## ordered Hf0.5Zr0.5PtGa2 in Amm2
r2SCAN results
average distance from Hf to its 17 nearest neighbors: 3.144 Å